{"formula": "silicon", "case": "substitutional Cd, total magnetization (μB): 2 for q = 0, 1 for q = -1", "xc": "HISS", "remark": "the spin is unsure; such values missed their lab check", "relaxation energy in charge state 0, from the equilibrium geometry of charge state -1 [eV]": 0.14, "Huang–Rhys factor S for relaxation in charge state 0 from the geometry of charge state -1": 7.5, "1D effective phonon energy ħΩ, charge 0, 0/-1 CCD [meV]": 19, "relaxation energy in charge state -1, from the equilibrium geometry of charge state 0 [eV]": 0.17, "Huang–Rhys factor S for relaxation in charge state -1 from the geometry of charge state 0": 7.4, "1D effective phonon energy ħΩ, charge -1, 0/-1 CCD [meV]": 23}
{"formula": "α-Al2O3", "sg": "R-3c", "case": "Zn on Al's site next to interstitial H, net spin 0 μB at charge 0 and 1 μB at charge -1, in a metastable form at charge 0", "xc": "DD-r2SCAN", "remark": "one charge is never the lowest (negative U); from an extrapolated curve; such values missed their lab check", "relaxation energy in charge state -1, from the equilibrium geometry of charge state 0 [eV]": 4.14}
{"formula": "monoclinic hafnium oxide", "case": "complex of Ba at the Hf position and F at the O position, O site, CN = 3 (Hf), d_avg = 2.08 Å, M = 1 μB (q = +2), 0 μB (q = +1)", "xc": "HSE06", "remark": "from an extrapolated curve; such values missed their lab check", "relaxation energy in charge state +2, from the equilibrium geometry of charge state +1 [eV]": 1.08, "Huang–Rhys factor S for relaxation in charge state +2 from the geometry of charge state +1": 36}
{"formula": "4H-silicon carbide", "sg": "No. 186", "case": "complex of Sc at the Si position and a C vacancy, C_h–Si_k site pair, total magnetization 0 μ_B (q = -1) and 1 μ_B (q = -2)", "xc": "HSE06", "remark": "the spin is unsure; a lower electronic state was found; such values missed their lab check", "relaxation energy in charge state -1, from the equilibrium geometry of charge state -2 [eV]": 0.48, "Huang–Rhys factor S for relaxation in charge state -1 from the geometry of charge state -2": 9.9, "1D effective phonon energy ħΩ, charge -1, -1/-2 CCD [meV]": 43, "relaxation energy in charge state -2, from the equilibrium geometry of charge state -1 [eV]": 0.49, "Huang–Rhys factor S for relaxation in charge state -2 from the geometry of charge state -1": 9.7, "1D effective phonon energy ħΩ, charge -2, -1/-2 CCD [meV]": 45}